Calculated properties

Task: estimate the PBEsol result for the band of the Si-O stretch of OH bonded to Si (3 modes per cell) at the reacting site after the step O-HfCl3* + MeNH2 → O-HfCl2(NHMe)* + HCl (earlier: HfCl4 binds at O-H and loses Cl as HCl) on Q³ α-cristobalite SiO2(101) surface (4.9 SiOH nm⁻²) (1.6 nm² cell) (remark: another conformer than in r2SCAN+rVV10; the product may have lower forms).
Answer: mean length of the bonds involved in the stretch 1.623 Å

Q: What does PBEsol ΔSCF on r²SCAN+rVV10 geometries give for a Cl atom (bonded to Si, and to Hf of the surface) of intact adsorbed SiMe3Cl on non-crystalline HfO2 carrying 6.7 fluorine atoms per nm² of surface (coverage 0.84 per nm²) (remark: not checked against measurements; one small patch, and a learned potential made the glass; the surface is metastable, as it has a lower form)?
A: The Cl 2p3/2 core-electron binding energy (CEBE) shift referenced to Cl attached to Si in an isolated Si(CH3)3Cl molecule is 0.35 eV.